[DFT (r2SCAN)] melt-quenched amorphous InGaZnO4 (quench rate 270 K/ps), Ga atom (bonded to 4 O; 3.47 Å from the defect) at an O vacancy holding two H (charge +2; as one H on metal and a hydroxyl; the missing O was bonded to 2 In and 2 Zn; nearest metals Zn at 1.7 Å, Zn at 1.9 Å, In at 2.9 Å, In at 3.4 Å and Ga at 3.5 Å) (remark: not checked against measurements; a learned potential made the glass; includes a lasting rearrangement of the glass; without the cell's charged background, about 0.2 eV higher per unit of positive charge; with the core hole its sign may differ): initial-state Ga 1s core-level binding energy shift relative to the Ga average in the defect-free film = -0.16 eV, Ga 1s binding energy shift without final-state effects, relative to the same atom in the absence of the defect = 0.04 eV